Simulation summary

Compound & System & Functional & Remark & Result \\
\hline
atomic O adsorbed on Ir(111) precovered with 13.6 F per nm² & 1.03 nm² cell & rev-vdW-DF2 & - & q$_{ads}$ (Bader) -0.58 e; adsorption-induced work function change 0.05 eV; wavenumber of the stiffest harmonic adsorbate mode 585 1/cm \\
cyclo[C(C(C)(CH3))CHCHC(CH2)CHCH] adsorbed on Ru(0001) & - & rev-vdW-DF2 & - & q$_{ads}$ (Bader) -0.90 e; work function shift on adsorption at 1 adsorbate per 1.59 nm² -0.84 eV; wavenumber of the stiffest harmonic adsorbate mode 3080 1/cm \\
Ni(acac)2 adsorbed on α-cristobalite SiO2(101) with 4.9 single silanols per nm² & intact molecule, surface coverage 0.61 nm^-2 & r²SCAN+rVV10 & - & adsorbate net charge from Bader analysis 0.10 e; ΔE$_{vac}$ on adsorption -0.73 eV \\
Mo(110) with adsorbed CH$_{2}$CHCHCH & - & rev-vdW-DF2 & - & q$_{ads}$ (Bader) -1.37 e; work function shift on adsorption at 1 adsorbate per 1.12 nm² -0.56 eV; wavenumber of the stiffest harmonic adsorbate mode 3042 1/cm \\
InMe3 adsorbed on fluorinated rutile TiO2(110), with 5.2 terminal F and 5.2 bridging F per nm² & coverage 0.87 per nm², intact & r²SCAN+rVV10 & partly dissociated, with a bond stretched by over 18%; the gap nearly closes, so it's sensitive to the cell and method; the surface is metastable, as it has a lower form; at best metastable, as a reacted form is lower in r2SCAN+rVV10 & adsorbate net charge from Bader analysis 0.90 e; ΔE$_{vac}$ on adsorption -1.74 eV; absolute Hirshfeld spin moment of the adsorbate 0.99 μ_B \\
SiH$_{3}$SiH$_{2}$ adsorbed on a (111) rhodium surface already carrying 1.3 acetylacetonate groups per square nanometer & 1.57 nm² cell, acac: acetylacetonate & rev-vdW-DF2 & - & q$_{ads}$ (Bader) 0.02 e; adsorption-induced work function change 0.05 eV; wavenumber of the stiffest harmonic adsorbate mode 2163 1/cm \\
CF3 adsorbed on fluorinated α-Al2O3(0001), with 15.3 bridging F per nm² & coverage 0.73 per nm², intact & r²SCAN+rVV10 & - & adsorbate net charge from Bader analysis 0.00 e; ΔE$_{vac}$ on adsorption -0.08 eV; absolute Hirshfeld spin moment of the adsorbate 0.99 μ_B \\
aniline adsorbed on hydroxylated monoclinic HfO2(001), with 7.6 bridging OH per nm² & intact molecule, surface coverage 0.95 nm^-2 & r²SCAN+rVV10 & - & adsorbate net charge from Bader analysis 0.07 e; ΔE$_{vac}$ on adsorption -0.61 eV \\